Computed values

compound  space group  system  method  remark  result
polar Pca2₁ ZrO$_{2}$ containing Ba on 6.25% of cation sites together with compensating O-site vacancies on 3.12% of O sites  -  (111) epitaxial film, 0% biaxial strain, alloy modeled by one Zr$_{30}$Ba$_{2}$O$_{62}$ SQS  r²SCAN  not checked against measurements  mean static relative permittivity at constant strain 27.1; static relative permittivity ε$_{r}$ along the film normal at constant strain 28.2; average ion-clamped dielectric constant ε$_{∞}$ 4.95; clamped static relative permittivity along a (long axis) 23.8; κ along b (static, fixed strain) 26.9; static dielectric tensor component ε$_{33}$ at fixed strain, with 3 along the polar axis c 30.5
180° domain wall on the (10$\bar{1}$0) plane in wurtzite GaN  -  IDB* model of the zigzag inversion domain boundary, ε$_{11}$ = ε$_{22}$ = +4% (3 = polar axis)  GGA-PBEsol  not checked against measurements  domain wall energy 248.6 mJ/m²; domain-wall motion barrier per unit wall area 395.9 mJ/m²; ΔP across the domain wall 240.2 μC/cm2
bulk diffusion of silicon in bcc molybdenum  -  -  RPBE  the same calculation in r2SCAN missed its lab check  activation enthalpy of diffusion, including any defect formation enthalpy 3.79 eV
moly disilicide  -  step running along the [001] direction on the (110) facet, C11b structure, unreconstructed, one layer high, from the vicinal (320) surface with terraces 11.3 Å wide  RPBE on rescaled PBEsol geometries  such dipoles came out smaller than the few measured ones  step dipole moment per repeat unit (positive when it reduces the work function) -0.571 D
melt-quenched amorphous InGaZnO$_{4}$ (quench rate 3 K/ps)  -  O atom (bonded to 1 In, 1 Ga and 2 Zn; to 1 In and 3 Zn without the defect; 3.42 Å from the defect) at interstitial H (charge -1; as a hydroxyl; nearest metals Zn at 2.5 Å, Zn at 2.6 Å, Ga at 2.7 Å, Zn at 2.8 Å and Ga at 3.2 Å)  HSE06 on r2SCAN geometries  such values missed their lab check; a learned potential made the glass; metals trap two of the electrons, and in HSE06 such forms are almost never as stable as charge +1; includes a lasting rearrangement of the glass  ¹⁷O NMR quadrupolar coupling parameter C_Q -2.22 MHz
diamond cubic elemental silicon  Fd$\bar{3}$m  complex of a boron substitutional and carbon in an interstitial position (B$_{Si}$–C$_{i}$), charge 0, spin 1/2, about C2v symmetry, nucleus: Si with 4 Si at 2.34 to 2.36 Å, 4.55 Å from the atom with the most spin, mean of 4 alike  DD-PBE0 on HSE06 geometries  the isotropic part lacks core polarization  ²⁹Si Fermi contact term -2.99 MHz; anisotropic HF interaction constant b for ²⁹Si (defined by A∥ = a + 2b) -1.16 MHz
interstitial H in amorphous Ga-Zn-O with an Ga/Zn atomic ratio of 2/1  -  168-atom cell, configuration 2, Fermi energy at the conduction band edge, ½H$_{2}$ reference  r²SCAN  a learned potential made the glass; not checked against measurements  defect formation energy at the lowest-energy site, q = +1 -0.75 eV; ΔE$_{f}$(q = -1) at the lowest-energy site, with q = -1 limited to the hydride 0.37 eV
amorphous HfO$_{2}$ surface with an OH density of 6.7 nm⁻²  -  methoxo(methyl)bis(methylcyclopentadienyl)hafnium adsorbed on a full inhibitor layer of bis(dimethylamino)dimethylsilane (bound by SiMe2(NMe2)2 + H* → SiC4H12N* + C2H7N; 1.7 per nm²), 1.19 nm² supercell  ωB97M-V//r2SCAN+rVV10  not checked against measurements; one patch of a glass that a learned potential made  energy of molecular adsorption, with negative values meaning bound -0.86 eV
a-SiO$_{2}$ (free OH termination) + 5.5 HF(ads)/nm² in a rearranged geometry  -  1.45 nm² surface cell  HSE06//r2SCAN+rVV10  a rebuilt layer, which a real surface needn't reach; one patch of a glass that a learned potential made  vacuum potential energy step change from the unmodified surface, relative to the deep-slab potential 0.19 eV
gaseous FeCl(CO)  -  name: carbonylchloroiron  binary-encounter-Bethe (BEB) theory on Hartree-Fock orbitals with an ωB97M-V threshold  not checked against measurements; Hartree-Fock's electronic state may differ from DFT's  total electron impact ionisation cross-section at 10 eV 0.0839 Å²; total electron impact ionisation cross-section at 12 eV 0.225 Å²; total electron impact ionisation cross-section at 15 eV 1.08 Å²; total electron impact ionisation cross-section at 20 eV 2.80 Å²; total electron impact ionisation cross-section at 30 eV 5.47 Å²; total electron impact ionisation cross-section at 50 eV 7.83 Å²
atomic F adsorbed on bare anatase TiO2(001)  -  coverage of 0.78 nm⁻²  RPBE-D3//r2SCAN+rVV10  not checked against measurements; the real surface's reconstruction is left out; a bond of the surface opens  energy of adsorption, negative when adsorption is favorable -2.84 eV; adsorption energy E$_{ads}$, with ½ E(F$_{2}$) as the adsorbate reference -1.86 eV
amorphous Al$_{2}$O$_{3}$ surface with an OH density of 7.2 nm⁻²  -  reaction [C5HF6O2]* + MoCl5 → Cl* + [C5HF6O2]MoCl4* at a full inhibitor layer of hexafluoroacetylacetone (enol) (bound by Hhfac + OH* → C5HO2F6* + H2O; 2.7 per nm²), A = 1.11 nm², P = 10 Pa  transition-state theory on optB88-vdW//r2SCAN+rVV10  not checked against measurements; from a constrained structure, not a true saddle; one patch of a glass that a learned potential made; the slab has a lower form; with estimated vibrations  log k (base 10, k in s⁻¹) for the surface reaction from the adsorbed state at 400 °C -16.2
cubic Y2O3  Ia-3  interstitial H, charge 0, spin 1/2, about C3 symmetry, nucleus: Y with 6 O at 2.26 to 2.33 Å and 1 H at 2.44 Å, 2.44 Å from the atom with the most spin, mean of 4 alike  r2SCAN on HSE06 geometries  this charge is never the stable one; the isotropic part lacks core polarization  isotropic part of the ⁸⁹Y hyperfine tensor 7.87 MHz; Y-89 axial HFCC b (A∥ = a$_{iso}$ + 2b) -0.24 MHz
CFO(a) → CO(a) + F(a) on the W(110) facet  -  -  optB88-vdW//rev-vdW-DF2  not checked against measurements  reaction energy relative to isolated adsorbed species, without coadsorbate interactions -1.26 eV
an O vacancy holding one H in amorphous In-Ga-Zn oxide (In:Ga:Zn = 4:2:3)  -  charge +1, with H bonded to Ga at 1.56 Å, and 2.92 Å from the nearest O  r²SCAN  a learned potential made the glass; this method's wavenumbers just missed their lab check  highest H vibrational frequency in the harmonic approximation 1846 cm^-1; net atomic charge of H from Bader analysis -0.40 e
interstitial H near the interface of pseudomorphic Si0.5Ge0.5 on Si(001)  -  1.4 Å into the Si from interface 1, bonded to 2 Si at charge +1, bonded to 1 Si at charge -1, Fermi level at the VBM of Si0.5Ge0.5, against H2 molecules  HISS  one site in one model; not checked against measurements  formation energy of the +1 charge state 1.21 eV; formation energy of the 0 charge state 1.90 eV; formation energy of the -1 charge state 2.10 eV
cubic indium sesquioxide  -  calcium replacing indium (Ca$_{In}$), charge +1, spin 1, on the In site with 6 O at a mean 2.18 Å, about Ci symmetry, nucleus: In with 6 O at 2.11 to 2.24 Å, 2.23 Å from the atom with the most spin, mean of 2 alike  r2SCAN on HSE06 geometries  a lower, rearranged state exists; the isotropic part lacks core polarization  isotropic part of the ¹¹⁵In hyperfine interaction -34.0 MHz; b(¹¹⁵In) (A∥ = a + 2b) -1.32 MHz
Si4O5N2 on Si(001)  -  Si atom (bonded to 3 N at 1.73 to 1.76 Å and 1 Si at 2.38 Å; 1.5 Å from the defect's centre; 2.7 Å into the amorphous Si4O5N2 from the interface) at an O vacancy (charge 0; 1.3 Å into the amorphous Si4O5N2 from the interface) in a stack  r2SCAN ΔSCF on HSE06 geometries  atoms' shifts narrowly missed their lab check; one small model of the interface; the frozen core made Si's shifts 12% too large in test molecules  defect-induced shift in the Si 2p binding energy of the same atom -0.86 eV
clean Ru(0001)  -  C atom (in C12H10Mo; bonded to H and 2 C, and to Ru of the surface) of reacted Mo(C6H6)2 (split into C12H10Mo (on Ru) and 2 × H (on Ru)), surface coverage 0.99 nm⁻²  r2SCAN on r2SCAN+rVV10 geometries  other products may be lower  net Bader charge of the carbon atom in the ground state -0.09 e; QTAIM charge of C in the presence of the core hole, including the hole's charge -1.19 e; ΔN$_{Bader}$ of the adsorbate (core-hole state minus ground state, overestimates charge transfer) 0.89
dissociation of Ir(CH$_{3}$C(O)CHC(CH$_{2}$)O)(CO)$_{2}$* into Ir(CO)$_{2}$* and CH$_{3}$C(O)CHC(CH$_{2}$)O* on Al/Ir-terminated IrAl(110)  -  -  optB88-vdW//rev-vdW-DF2  the same calculation in rev-vdW-DF2 missed its lab check  E$_{a}$ from the adsorbed reactant 1.03 eV
the gas-phase protolysis RhCl(CO)2 + H2O2 → Rh(OOH)(CO)2 + HCl  -  -  r2SCAN-D4//ωB97X-D3(BJ)  the same calculation in ωB97M-V missed its lab check on activation energies; the saddle lies below the separated products  ΔH‡ (298 K, singlet path, vs. separated reactants) -8.0 kJ/mol
α-AlF3(01-12) at its fivefold site  -  reaction Al(C2H5)* + F* + Zn(C2H5)2(g) → Al(C2H5)2* + ZnF(C2H5)(g) at a top Al atom (originally bonded to 5 F), 1.92 nm² cell  HSE06-D3(BJ)//r2SCAN+rVV10  not checked against measurements; a state may be metastable  ΔE of ligand uptake 2.58 eV
gaseous SnH2(NHMe2)  -  name: (dimethylamine)dihydridotin  ωB97M-V without VV10//ωB97X-D3(BJ)  not checked against measurements  average static electronic dipole polarizability 13.3 Å³
isolated H⁰–Nb⁰ atom pair  -  spin treatment: unrestricted, state: lowest found  scalar-relativistic Hartree-Fock  unlike r2SCAN's  twice the total spin projection (2S_z) at 0.4 Å 6